DFT results

* t-Hf0.5Zr0.5O2 (101) slab in vacuum (P42/nmc, 5 cation layers), indexed on a 3.6 × 3.6 × 5.2 Å cell, Hf and Zr in alternate planes, with 4 H2O taken up on each face per 45 Å² cell: r²SCAN+rVV10 (remark: not checked against measurements; it may have no barrier to the lower form; sensitive to the arrangement of H; only metastable) percentage change from bulk in the separation of cation layers 1 and 2 (labelled from the surface whose vacuum level is higher) 1.1 %, percentage change from bulk in the separation of cation layers 2 and 3 (labelled from the surface whose vacuum level is higher) 0.4 %, percentage change from bulk in the separation of cation layers 3 and 4 (labelled from the surface whose vacuum level is higher) 0.4 %, percentage change from bulk in the separation of cation layers 4 and 5 (labelled from the surface whose vacuum level is higher) 1.1 %
* a free-standing (111) film of 5 cation layers cut from cubic P-43m HfO2, at +3% biaxial strain, bare, held to its symmetry: r²SCAN+rVV10 (remark: this method missed its lab check; keeps its phase only while its symmetry is held) cation interlayer relaxation Δd_1,2 vs. bulk (counted from the P+ surface) -1.4 %, cation interlayer relaxation Δd_2,3 vs. bulk (counted from the P+ surface) 0.1 %, cation interlayer relaxation Δd_3,4 vs. bulk (counted from the P+ surface) 0.0 %, cation interlayer relaxation Δd_4,5 vs. bulk (counted from the P+ surface) -1.5 %